Calculations on Fe3PtNi2(110) (space group P4/mmm, tetragonal) (3.6 Å film) with DFT (PBEsol) yield a work function of 4.9 eV. With DFT (r2SCAN), we obtain for a (110) film of PtAuGa2 (about 9 Å thick (on the ordered crystal's own axes), with In for the outermost Ga) a work function of 4.1 eV. With rev-vdW-DF2, we obtain for the (10-10) surface of Mg3PdGa2Al3 (space group P-62m) (17.8 Å film) a work function of 4.1 eV. Calculations on BaAgSi(11-20) (space group P6_3/mmc, hexagonal) (10.9 Å film) with MS0 yield a work function of 3.0 eV. With DFT (r2SCAN), we obtain for a (101) film of Sc5Pd4Al (about 10 Å thick ({510} on the underlying cubic axes), with Au for the outermost Pd) a work function of 3.7 eV. Calculations on V10Mn(100) (space group C2/m, monoclinic) (20.6 Å film) with DFT (LDA) yield a work function of 4.2 eV. With HISS, we obtain for a (100) film of BaSr8Ca4 (about 7 Å thick (on the ordered crystal's own axes), with Na for the outermost Ca) a work function of 2.6 eV. With DFT (PBEsol), we obtain for a (100) film of MgLa2Ga2 (about 8 Å thick (on the ordered crystal's own axes), with Si for the outermost Ga) a work function of 2.6 eV. Calculations on Hf2IrSi2(100) (space group P4/mbm, tetragonal) (9.3 Å film) with DFT (PBEsol) yield a work function of 4.0 eV. Calculations on Pb2RuBiO6(001) (space group P2_1/c, monoclinic) (8.3 Å film) with DFT (LDA) (remark: not the ground state) yield a work function of 4.2 eV. With DFT (r2SCAN), we obtain for the (101) surface of YCuBi2 (space group P4/nmm) (8.1 Å film) a work function of 4.0 eV. With hybrid DFT (HSE06), we obtain for an I_Se center in a sheet of Bi2S2Se (1 in 7) (remark: doubtful) a work function of 4.8 eV. Calculations on the (100) surface of CaNi2Ga2 (space group I4/mmm) (8.1 Å film) with DFT (PBEsol) yield a work function of 4.0 eV. Calculations on the (100) surface of Pt3Pd7 (space group C2/m) (6.9 Å film) with hybrid DFT (HSE06) yield a work function of 4.9 eV. Calculations on a (100) film of CaZn2Al2 (about 8 Å thick, with Ga for the outermost Al) with DFT (PBEsol) yield a work function of 3.9 eV. Calculations on Nb3Ir4Zn(110) (space group P4/mmm, tetragonal) (4.0 Å film) with DFT (r2SCAN) yield a work function of 4.4 eV. Calculations on MgAgCu2(100) (space group I-4m2, tetragonal) (5.8 Å film) with DFT (PBEsol) (remark: doubtful) yield a work function of 4.3 eV. Calculations on a sheet of Hf2STe3 (space group C2/m, monoclinic) (2 layers) with r2SCAN+D3(BJ) yield a work function of 4.8 eV. With DFT (PBEsol), we obtain for La2WMoC3(010) (space group Cm, monoclinic) (8.5 Å film) a work function of 3.0 eV. Calculations on a (100) film of Sc2Au2Zn3 (about 9 Å thick (on the ordered crystal's own axes), with Cu for the outermost Au) with DFT (PBEsol) yield a work function of 3.6 eV. Calculations on TiNiAl2(001) (space group Cmcm, orthorhombic) (12.5 Å film) with r2SCAN+rVV10 yield a work function of 4.1 eV. With rVV10, we obtain for a (100) film of SrLa4Pt4 (about 10 Å thick (on the ordered crystal's own axes), with Y for the outermost La) a work function of 3.5 eV. With rev-vdW-DF2, we obtain for MoMnFeAl(110) (space group F-43m, cubic) (8.2 Å film) a work function of 5.0 eV. Calculations on TiNbVIr(110) (space group F-43m, cubic) (6.5 Å film) with DFT (r2SCAN) yield a work function of 4.4 eV. Calculations on the (10-10) surface of V2ZnN (space group P63/mmc) (7.4 Å film) with AM05 yield a work function of 3.4 eV. With DFT (r2SCAN), we obtain for Rh2Sn3(11-20) (space group P6_3/mmc, hexagonal) (4.2 Å film) a work function of 4.5 eV. Calculations on the (10-11) surface of TaNi2P2 (space group P-3m1) (13.8 Å film) with optB86b-vdW yield a work function of 4.7 eV. With hybrid DFT (HSE06), we obtain for HfZr2Co3(10-10) (space group P-3m1, trigonal) (3.8 Å film) (remark: doubtful) a work function of 3.2 eV. With r2SCAN+rVV10, we obtain for Zr4NiBi2(101) (space group I4/mcm, tetragonal) (6.9 Å film) a work function of 3.5 eV. With HISS, we obtain for the (001) surface of Y6Rh5Ga (space group Immm) (21.7 Å film) a work function of 3.4 eV. Calculations on CrPd4(001) (space group I4/m, tetragonal) (7.7 Å film) with DFT (r2SCAN) (remark: not the ground state) yield a work function of 4.8 eV. With hybrid DFT (HSE06), we obtain for a (100) film of CaScSe2 (about 8 Å thick ({110} on the underlying cubic axes), with Sr for the outermost Ca) a work function of 2.5 eV.